{"compound": "cubic YPd2 intermetallic", "space_group": "Fd-3m", "method": "r2SCAN", "remark": "doubtful: two programs disagree under PBEsol", "nearest-neighbor distance averaged over all atoms [angstrom]": 2.863, "cell parameter a [angstrom]": 7.657, "mean bond length between the Y site and its 16 nearest neighbours [angstrom]": 3.210}
{"compound": "cubic VO2 (vanadium oxide)", "space_group": "Pa-3", "system": "at the lattice parameters of SnO2", "method": "r2SCAN", "nearest-neighbor distance averaged over all atoms [angstrom]": 2.087, "mean bond length between the V site and its 6 nearest neighbours [angstrom]": 2.087}
{"compound": "triclinic H16O4P2Sn6", "space_group": "P-1", "system": "+1.5% equibiaxial strain in (100), other strain components zero", "method": "HSE06+D3", "nearest-neighbor distance averaged over all atoms [angstrom]": 1.557, "minimum first-shell coordination distance d_min of Sn [angstrom]": 1.698, "longest Sn–neighbour distance in the first coordination sphere [angstrom]": 1.714}
{"compound": "hexagonal WMo2Se6 (tungsten molybdenum selenide)", "space_group": "P-6m2", "system": "+3% equibiaxial strain in (0001), other strain components zero", "method": "HSE06+D3", "nearest-neighbor distance averaged over all atoms [angstrom]": 2.531, "minimum first-shell coordination distance d_min of W [angstrom]": 2.535, "longest W–neighbour distance in the first coordination sphere [angstrom]": 2.535}
{"compound": "ScGeBiTe4", "system": "sheet, +1% biaxial strain in its plane", "method": "HSE06", "nearest-neighbor distance averaged over all atoms [angstrom]": 2.962, "out-of-plane distance between the outermost atoms [angstrom]": 10.52, "minimum first-shell coordination distance d_min of Te [angstrom]": 2.858, "longest Te–neighbour distance in the first coordination sphere [angstrom]": 3.260}
{"compound": "tetragonal Fe6InSb (iron indium antimonide)", "space_group": "P4/mmm", "system": "+3.6% equibiaxial strain in (001), other strain components zero", "method": "PBEsol", "nearest-neighbor distance averaged over all atoms [angstrom]": 2.694, "minimum first-shell coordination distance d_min of Fe [angstrom]": 2.692, "longest Fe–neighbour distance in the first coordination sphere [angstrom]": 2.740}
{"compound": "In4C3", "space_group": "R-3m", "system": "+4.5% uniaxial strain along [11-20], other dimensions held", "method": "r2SCAN", "nearest-neighbor distance averaged over all atoms [angstrom]": 2.259, "minimum first-shell coordination distance d_min of C [angstrom]": 2.227, "longest C–neighbour distance in the first coordination sphere [angstrom]": 2.527}
{"compound": "CHf2Se MAX phase", "system": "+2.4% equibiaxial strain in (0001), other strain components zero", "method": "r2SCAN", "nearest-neighbor distance averaged over all atoms [angstrom]": 2.452, "minimum first-shell coordination distance d_min of Se [angstrom]": 2.806, "longest Se–neighbour distance in the first coordination sphere [angstrom]": 2.806}
{"compound": "tetragonal Ag5Li3 intermetallic", "space_group": "P4/mmm", "system": "+1% equibiaxial strain in (110), other strain components zero", "method": "r2SCAN", "nearest-neighbor distance averaged over all atoms [angstrom]": 2.844, "minimum first-shell coordination distance d_min of Ag [angstrom]": 2.781, "longest Ag–neighbour distance in the first coordination sphere [angstrom]": 2.930}
{"compound": "hexagonal HfZr5N6 (hafnium zirconium nitride)", "space_group": "P-62m", "system": "at the lattice parameters of HfZr5O6", "method": "r2SCAN", "nearest-neighbor distance averaged over all atoms [angstrom]": 2.196, "mean bond length between the N site and its 5 nearest neighbours [angstrom]": 2.238}
{"compound": "trigonal Ge6SiSn5", "space_group": "P3m1", "system": "-3% equibiaxial strain in (0001), other strain components zero", "method": "r2SCAN", "nearest-neighbor distance averaged over all atoms [angstrom]": 2.509, "minimum first-shell coordination distance d_min of Si [angstrom]": 2.489, "longest Si–neighbour distance in the first coordination sphere [angstrom]": 2.581}
{"compound": "tetragonal SSeZr", "space_group": "P-4m2", "system": "at the lattice parameters of TiSeS", "method": "r2SCAN", "nearest-neighbor distance averaged over all atoms [angstrom]": 2.541, "mean bond length between the Zr site and its 6 nearest neighbours [angstrom]": 2.574}
{"compound": "trigonal ZrTaNb intermetallic", "space_group": "P3m1", "system": "-3.6% equibiaxial strain in (0001), other strain components zero", "method": "r2SCAN", "nearest-neighbor distance averaged over all atoms [angstrom]": 2.784, "minimum first-shell coordination distance d_min of Nb [angstrom]": 2.765, "longest Nb–neighbour distance in the first coordination sphere [angstrom]": 2.986}
{"compound": "tetragonal Nb5Se4 (niobium selenide)", "space_group": "I4/m", "system": "shear strain of +1.5% between the [001] and [100] directions", "method": "r2SCAN", "nearest-neighbor distance averaged over all atoms [angstrom]": 2.639, "minimum first-shell coordination distance d_min of Nb [angstrom]": 2.613, "longest Nb–neighbour distance in the first coordination sphere [angstrom]": 2.894}
{"compound": "monoclinic BrIRb", "space_group": "Cm", "system": "at the lattice parameters of CsIBr", "method": "PBEsol", "nearest-neighbor distance averaged over all atoms [angstrom]": 3.101, "mean bond length between the Rb site and its 8 nearest neighbours [angstrom]": 3.796}
{"compound": "hexagonal FeGa6Ge2 (iron gallium germanide)", "space_group": "P-62m", "system": "at the lattice parameters of FeAl6Ge2", "method": "PBEsol", "nearest-neighbor distance averaged over all atoms [angstrom]": 2.479, "mean first-shell distance at the Ga site [angstrom]": 2.682}
{"compound": "cubic Nb3Se (niobium selenide)", "space_group": "Pm-3n", "system": "at the lattice parameters of Nb3Te", "method": "r2SCAN", "nearest-neighbor distance averaged over all atoms [angstrom]": 2.712, "mean bond length between the Se site and its 12 nearest neighbours [angstrom]": 2.946}
{"compound": "monoclinic HfTi2Se6 (hafnium titanium selenide)", "space_group": "C2/m", "system": "-2.4% equibiaxial strain in (001), other strain components zero", "method": "r2SCAN", "nearest-neighbor distance averaged over all atoms [angstrom]": 2.513, "minimum first-shell coordination distance d_min of Ti [angstrom]": 2.482, "longest Ti–neighbour distance in the first coordination sphere [angstrom]": 2.585}
{"compound": "trigonal InS3Si", "space_group": "P-31m", "system": "+3% [1-100] uniaxial strain, lateral dimensions fixed", "method": "HSE06+D3", "nearest-neighbor distance averaged over all atoms [angstrom]": 2.239, "minimum first-shell coordination distance d_min of Si [angstrom]": 2.131, "longest Si–neighbour distance in the first coordination sphere [angstrom]": 2.241}
{"compound": "beta-CCuNS", "space_group": "R3m", "system": "+1.6% [11-20] uniaxial strain, lateral dimensions fixed", "method": "HSE06", "nearest-neighbor distance averaged over all atoms [angstrom]": 1.477, "minimum first-shell coordination distance d_min of S [angstrom]": 1.657, "longest S–neighbour distance in the first coordination sphere [angstrom]": 1.657}
{"compound": "rhombohedral BiGeTe3", "space_group": "R-3", "system": "at the lattice parameters of SiBiTe3", "method": "HSE06+D3", "nearest-neighbor distance averaged over all atoms [angstrom]": 2.660, "mean bond length between the Ge site and its 4 nearest neighbours [angstrom]": 2.539}
{"compound": "rhombohedral Ca2Rh3Zn intermetallic", "space_group": "R-3m", "system": "+2% [0001] uniaxial strain, lateral dimensions fixed", "method": "r2SCAN", "nearest-neighbor distance averaged over all atoms [angstrom]": 2.783, "minimum first-shell coordination distance d_min of Zn [angstrom]": 2.634, "longest Zn–neighbour distance in the first coordination sphere [angstrom]": 2.634}
{"compound": "hexagonal PSb2Sr3", "space_group": "P-62m", "system": "shear strain of +1.2% between the [1-100] and [11-20] directions", "method": "HSE06", "nearest-neighbor distance averaged over all atoms [angstrom]": 2.936, "minimum first-shell coordination distance d_min of P [angstrom]": 2.314, "longest P–neighbour distance in the first coordination sphere [angstrom]": 2.314}
{"compound": "monoclinic C5Ge7Pb4", "space_group": "Pm", "system": "at the lattice parameters of Sn4Ge7C5", "method": "r2SCAN", "nearest-neighbor distance averaged over all atoms [angstrom]": 2.067, "mean first-shell distance at the Pb site [angstrom]": 2.981}